First-principles data

RPBE//r2SCAN+rVV10 gives the removal of one surface atom as GeH2(g) on initially bare Ge(100), with buckled dimers (p(2×2)), after adsorbing 7.8 H per nm² (1.28 nm² cell) (remark: not checked against measurements; a rebuilt layer, which a real surface needn't reach; an upper bound) an energy required for removal at the least strongly held site found, any ligands being taken from the surface of 2.73 eV.

r2SCAN+rVV10 gives the removal of one surface atom as SiBr(g) on Si0.5Ge0.5(100)(2×1) with one H per dimer atom, after H-to-Br exchange of 1.6 H/nm² (lateral cell area of 1.23 nm²) (remark: not checked against measurements; an upper bound; one random arrangement of the alloy) an energy required for removal at the least strongly held site found, any ligands being taken from the surface of 6.12 eV.

rev-vdW-DF2//r2SCAN+rVV10 gives the removal of one surface atom as ZrF4(g) on initially adsorbate-free monoclinic ZrO2(-111) after uptake of 6.8 HF per nm² (lateral cell area of 1.33 nm²) (remark: not checked against measurements; a rebuilt layer, which a real surface needn't reach; an upper bound) an energy required for removal at the least strongly held site found, any ligands being taken from the surface of 5.92 eV.

r2SCAN+rVV10 predicts that the removal of one surface atom as AlCl3(g) on hydroxylated (0001) surface of α-Al2O3, carrying 15.3 bridging OH per nm², with 5.8 HCl per nm² adsorbed (lateral cell area of 1.37 nm²) (remark: not checked against measurements; an upper bound) has an energy required for removal at the least strongly held site found, any ligands being taken from the surface of 3.80 eV.

rev-vdW-DF2//r2SCAN+rVV10 predicts that the removal of one surface atom as H2O(g) on surface-hydroxylated hexagonal La2O3(0001) with a rearranged, OH-bearing structure, after adsorption of 5.0 × 10¹⁴ HF molecules/cm² (lateral cell area of 1.20 nm²) (remark: not checked against measurements; a rebuilt layer, which a real surface needn't reach; an upper bound) has an energy required for removal at the least strongly held site found, any ligands being taken from the surface of 1.25 eV.

r2SCAN+rVV10 gives the removal of one surface atom as C(g) on clean C(100)-(2×1) surface of diamond, with symmetric dimers, after uptake of 1.0 O atoms/nm² (lateral cell area of 1.01 nm²) (remark: not checked against measurements; an upper bound; its electronic state is in doubt; r2SCAN+rVV10's magnetism here may be an artefact) an energy required for removal at the least strongly held site found, any ligands being taken from the surface of 7.14 eV.

r2SCAN+rVV10 gives the removal of one surface atom as Al(g) on initially bare Al(111), after adsorbing 14.5 O per nm² (0.83 nm² cell) (remark: not checked against measurements; an upper bound) an energy required for removal at the least strongly held site found, any ligands being taken from the surface of 6.51 eV.

r2SCAN+rVV10 gives the removal of one surface atom as CuI(g) on Cu(110) surface carrying 1.4 adsorbed iodine atoms per nm², with no termination before adsorption (lateral cell area of 0.72 nm²) (remark: not checked against measurements; an upper bound) an energy required for removal at the least strongly held site found, any ligands being taken from the surface of 4.61 eV.